DFT results

[r2SCAN meta-GGA] Al3Ru2 (space group I4/mmm), Sb solute, rich limits set by the pure elements or spontaneous vacancies, ignoring other compounds (remark: this method missed its lab check; this route is in doubt): equilibrium activation energy Q for diffusion via Ru vacancies in the Ru-rich limit, measured from its lowest-energy site = 8.99 eV, equilibrium activation energy Q for diffusion via Al vacancies in the Ru-rich limit, measured from its lowest-energy site = 3.05 eV, equilibrium activation energy Q for diffusion via Ru vacancies in the Al-rich limit, measured from its lowest-energy site = 3.89 eV, equilibrium activation energy Q for diffusion via Al vacancies in the Al-rich limit, measured from its lowest-energy site = 4.33 eV
[r2SCAN meta-GGA] ruthenium monosilicide (space group Pm-3m), Cr solute, rich limits set by the pure elements or spontaneous vacancies, ignoring other compounds (remark: this method missed its lab check; may not be converged with the cell's size; this route is in doubt): equilibrium activation energy Q for diffusion via Ru vacancies in the Ru-rich limit, measured from its lowest-energy site = 4.84 eV, equilibrium activation energy Q for diffusion via Ru vacancies in the Si-rich limit, measured from its lowest-energy site = 4.57 eV